When Ir(CH₂CHCH₂)₃* + O* → Ir(CH₂CHCH₂)₂* + CH₂CH(CH₂)O* on Ir(211) (7.7 O/nm² precoverage) (1.82 nm² cell) is calculated with rev-vdW-DF2 (remark: the barrier may be too low, as DFT didn't follow the whole path; DFT didn't follow the whole path), the Ir-C distance in the transition state (breaking bond) is 2.20 Å, the C-O distance in the transition state (forming bond) is 2.19 Å, the magnitude of the transition state's imaginary frequency (rigid slab) is 118 cm-1, the net Bader charge on the adsorbate in the transition state is -0.20 e and the zero-point correction to the forward barrier is -0.09 eV.